Computed values

At the DD-r2SCAN level, a C vacancy (V_C) in 4H-CSi (No. 186) (most stable configuration of each charge state) (remark: not checked against measurements) shows a lowest principal value of the elastic dipole (positive if it expands the crystal) (charge +1, Fermi level at the valence band top) of -5.5 eV, a middle principal value of the elastic dipole (positive if it expands the crystal) (charge +1, Fermi level at the valence band top) of -5.3 eV and a highest principal value of the elastic dipole (positive if it expands the crystal) (charge +1, Fermi level at the valence band top) of 6.2 eV. According to r²SCAN, a Ga vacancy (V_Ga) in GaN (most stable configuration of each charge state) (remark: the spin is unsure; not checked against measurements) has a lowest principal value of the elastic dipole (positive if it expands the crystal) (charge +1, Fermi level at the valence band top) of 5.8 eV, a middle principal value of the elastic dipole (positive if it expands the crystal) (charge +1, Fermi level at the valence band top) of 7.9 eV and a highest principal value of the elastic dipole (positive if it expands the crystal) (charge +1, Fermi level at the valence band top) of 7.9 eV. At the DD-r2SCAN level, interstitial F next to interstitial F in InGaZnO4 (P2/m) (with its cations ordered, in its lowest form at each charge) (remark: not checked against measurements) shows a lowest principal value of the elastic dipole (positive if it expands the crystal) (charge 0) of 14.8 eV, a middle principal value of the elastic dipole (positive if it expands the crystal) (charge 0) of 21.2 eV and a highest principal value of the elastic dipole (positive if it expands the crystal) (charge 0) of 29.9 eV. At the HSE06 level, the P-P pair (P_Si–P_Si) in β-N4Si3 (most stable configuration of each charge state) (remark: not checked against measurements) shows a lowest principal value of the elastic dipole (positive if it expands the crystal) (charge 0) of -12.2 eV, a middle principal value of the elastic dipole (positive if it expands the crystal) (charge 0) of -0.9 eV and a highest principal value of the elastic dipole (positive if it expands the crystal) (charge 0) of 4.8 eV. According to DD-r2SCAN, a Si substitutional on Al (Si_Al) in AlN (most stable configuration of each charge state) (remark: not checked against measurements) has a lowest principal value of the elastic dipole (positive if it expands the crystal) (charge -1, Fermi level at the valence band top) of 1.1 eV, a middle principal value of the elastic dipole (positive if it expands the crystal) (charge -1, Fermi level at the valence band top) of 3.7 eV and a highest principal value of the elastic dipole (positive if it expands the crystal) (charge -1, Fermi level at the valence band top) of 9.1 eV. According to r²SCAN, an As substitutional on Si (As_Si) in C54 Si2Ti (remark: not checked against measurements) has a lowest principal value of the elastic dipole (positive if it expands the crystal) of 1.0 eV, a middle principal value of the elastic dipole (positive if it expands the crystal) of 2.5 eV and a highest principal value of the elastic dipole (positive if it expands the crystal) of 2.8 eV. At the HSE06 level, an In substitutional on Hf (In_Hf) in m-HfO2 (most stable configuration of each charge state) (remark: not checked against measurements) shows a lowest principal value of the elastic dipole (positive if it expands the crystal) (charge -1, Fermi level at the valence band top) of 2.8 eV, a middle principal value of the elastic dipole (positive if it expands the crystal) (charge -1, Fermi level at the valence band top) of 3.2 eV and a highest principal value of the elastic dipole (positive if it expands the crystal) (charge -1, Fermi level at the valence band top) of 7.5 eV. According to DD-r2SCAN, interstitial Cu (Cu_i) in alpha-quartz O2Si (No. 154) (most stable configuration of each charge state) (remark: a doubtful state; not checked against measurements) has a lowest principal value of the elastic dipole (positive if it expands the crystal) (charge -1, Fermi level at the valence band top) of -0.8 eV, a middle principal value of the elastic dipole (positive if it expands the crystal) (charge -1, Fermi level at the valence band top) of 11.7 eV and a highest principal value of the elastic dipole (positive if it expands the crystal) (charge -1, Fermi level at the valence band top) of 13.1 eV.